SnHfPb2O6 [Pmm2, #25] was studied in r²SCAN, where its average volume per atom equals 14.0 Å3/atom. GaInSb2 [R-3m, #166] was studied in revPBE+D3(BJ), where its density of electronic states g(E) within roughly 0.2 eV on either side of the Fermi level equals 0.568 states/eV per atom and its Fermi-surface average of vF equals 9.015 10⁵ m/s. hcp tantalum [P63/mmc, #194] was studied in GGA-PBEsol, where its density of electronic states g(E) within roughly 0.2 eV on either side of the Fermi level equals 1.238 states/eV per atom. Within SCAN, SnSiS4 [C2, #5] is found to have a calculated minimum direct band gap of 1.968 eV.